tetragonal Pt3RuCsP2 (P4/nmm) was studied in GGA-PBEsol, where its ratio of the middle to the lowest plasma frequency equals 9.5.
Within r2SCAN meta-GGA, tetragonal Ni3YKAs3O (P4/nmm) is found to have a ratio of the middle to the lowest plasma frequency of 17.7.
tetragonal Cd4Rh2Cs2Br (P4/mmm) was studied in r2SCAN meta-GGA, where its ratio of the middle to the lowest plasma frequency equals 10.4.
RbTi3Bi3Te (R-3m) was studied in r2SCAN meta-GGA, where its ratio of the middle to the lowest plasma frequency equals 9.7.
rhombohedral Cd6Cs2As5 (R3m) was studied in r2SCAN meta-GGA, where its ratio of the middle to the lowest plasma frequency equals 6.1.
Within r2SCAN meta-GGA, tetragonal Sn3Na13Se2 (I4/mmm) is found to have a ratio of the middle to the lowest plasma frequency of 14.5.
Within r2SCAN meta-GGA, Ba3Pd2Bi2S (R-3m) is found to have a ratio of the middle to the lowest plasma frequency of 13.8.
trigonal Al12Ti20N13 (P3m1) was studied in r2SCAN meta-GGA, where its ratio of the middle to the lowest plasma frequency equals 12.1.
Within r2SCAN+rVV10, rhombohedral Na3N (R-3m) is found to have a ratio of the middle to the lowest plasma frequency of 18.7.
monoclinic Ir2Y4Na3I6 (Pm) was studied in r2SCAN+rVV10, where its ratio of the middle to the lowest plasma frequency equals 8.1.
Within r2SCAN+rVV10, Ba3Pt2Bi2I (R-3m) is found to have a ratio of the middle to the lowest plasma frequency of 10.2.
tetragonal NiLaAsO (P4/nmm) was studied in r2SCAN meta-GGA, where its ratio of the middle to the lowest plasma frequency equals 12.9.